First-principles data

DFT-PBEsol gives monoclinic BrCl3LiRbTl2 (Pm, No. 6) (remark: doubtful) a hole mass (harmonic mean over directions) of 1.513 m_e. DFT-r2SCAN gives TiPtCu (P4/nmm) a formation energy of -0.63 eV per atom. DFT-HSE06 gives tetragonal Ba-Mg-Pd-Zn compound BaMgPd2Zn (I-4m2, No. 119) a calculated band gap of 0.00 eV. GFN1-xTB (tight binding) gives rhombohedral Al2As4BGa (R3m, No. 160) a shear modulus (Hill average) of 29.12 GPa, a Young's modulus (Hill average) of 77.87 GPa, an elastic constant C11 of 115.4 GPa, an elastic constant C12 of 65.23 GPa, an elastic constant C13 of 50.14 GPa and an elastic constant C33 of 156.5 GPa. DFT-PBEsol predicts that trigonal scandium gallium aluminum nitride (ScGaAlN3) (P3m1, No. 156) has a lowest optical phonon at the zone centre (negative if imaginary) of 134.8 cm⁻¹, a mean electronic relative permittivity of 8.001, a mean lattice thermal conductivity at 300 K of 10.69 W/(m K), a lattice thermal conductivity across the c axis at 300 K of 11.88 W/(m K), a lattice thermal conductivity along the c axis at 300 K of 8.290 W/(m K) and a mean lattice thermal conductivity at 300 K with a single isotope of each element of 10.72 W/(m K). DFT-PBEsol gives rhombohedral Mn (R-3m, No. 166) (at 10 GPa) a density of states within about 0.2 eV of the Fermi level of 1.333 states/eV per atom and a mean Fermi velocity of 3.060 10⁵ m/s. DFT-r2SCAN gives orthorhombic Al-Sn compound Al5Sn (Cmmm, No. 65) (lattice parameters set to Al5Ge values) a resistivity at 300 K of 3.4 μΩ cm. DFT-PBEsol predicts that cubic Ti-Ir-Bi compound Ti6IrBi (Pm-3, No. 200) ((001) in-plane biaxial strain of +1.5%) (remark: without LO-TO splitting) has a highest zone-center phonon frequency of 306 cm⁻¹.